Crystal  Space group  Functional  DOS at EF [per eV per atom]
ordered Ta0.5Nb0.5Pt  Cmmm, no. 65  DFT (r2SCAN)  0.54
MoFe4Cu  F-43m, no. 216  DFT (r2SCAN)  0.37
La2RuPt3As4  P-4m2, no. 115  DFT (r2SCAN)  0.27
Zr2Au3Zn3  R3m, no. 160  DFT (r2SCAN)  0.21
LaScNi2As2  P-3m1, no. 164  DFT (r2SCAN)  0.28
Ti4IrIn  C2/m  DFT (r2SCAN)  0.61
Cu7Si  Fm-3m, no. 225  DFT (r2SCAN)  0.23
Mo3RuBe8  P3m1, no. 156  DFT (r2SCAN)  0.30
V2Ga  Cmcm, no. 63  DFT (r2SCAN)  0.66
ZrTi2Pd4Sb4  Pm, no. 6  DFT (r2SCAN)  0.23
Y3Ir2Cu  Pnma, no. 62  DFT (r2SCAN)  0.48
LaScP  P4/nmm, no. 129  DFT (r2SCAN)  0.40